Computed values

crystal	space group	case	functional	WF [eV]
Ti4CN(100)	P21/c	outermost layer Ti, subsurface C	DFT-r2SCAN	2.71
C15 Rh2Gd(100)	-	outermost layer a half layer of Rh, subsurface Gd	DFT-r2SCAN	3.66
Zn3Sc2(010)	Cmcm	outermost layer Sc, subsurface Zn	DFT-r2SCAN	3.03
Al2Ni4ZrSc(10-10)	P-6m2	outermost layer 2 Al, subsurface ZrNi2	DFT-r2SCAN	4.12